| formula | symmetry | system | method | remark | mean atomic volume [Å³/atom] |
|---|---|---|---|---|---|
| Nb₄C₃N | P4/mmm, tetragonal | - | PBEsol | - | 11 |
| Rb₂K₂Sr₃CaSb₄ | Fmm2, orthorhombic | - | r²SCAN | - | 44 |
| TaCoIr₂ | I-4m2, tetragonal | - | PBEsol | - | 14 |
| MnRuAs₄ | P2/m, monoclinic | - | r²SCAN | doubtful | 17 |
| Li4NiZn3 | P4/mmm | - | r²SCAN+rVV10 | - | 13 |
| LaY₂F₃At₆ | Cm, monoclinic | - | r²SCAN+D3(BJ) | - | 31 |
| MgCu₂Zn₄ | I4/mmm, tetragonal | - | vdW-DF2 | - | 17 |
| Pd₅Ag₃ | Cmmm, orthorhombic | +1.6% [010] uniaxial strain | HSE06 | - | 16 |
| CaYS₂ | P6₃/mmc, hexagonal | - | PET-OMAD-S (machine-learned potential) | - | 21 |
| MgCdRh₂Ge | Cm, monoclinic | - | HSE12s | - | 17 |
| V₂Al | I4/mmm, tetragonal | - | OFR2 | - | 14 |
| LaMnSbO6 | P312 | - | r²SCAN+rVV10 | - | 13 |
| ZrSn₂S₂Se₄ | C2/m, monoclinic | under an applied pressure of 2 GPa | PET-OMAD-S+D3(BJ) (machine-learned potential) | - | 22 |
| La₂Ni | I4/mcm, tetragonal | - | r²SCAN | - | 27 |
| InSbSeTe2 | C2/m | - | BEEF-vdW | - | 33 |
| Al₄AuCu | I422, tetragonal | - | EAM (force field) | - | 17 |